Calculated properties

1. substitutional nitrogen (N_O) with additional hydrogen near the a-HfO2/a-InGa3Zn2O8 heterointerface, 2.3 Å deep in a-InGa3Zn2O8, measured from interface 1: TASK (remark: one site in one model; the passivant doesn't stay bonded at the defect; includes a wider rearrangement of the stack; its depth differs with its charge; the same calculation in HSE06 missed its lab check) (+5/0) charge transition level above the VBM of amorphous InGa3Zn2O8 1.02 eV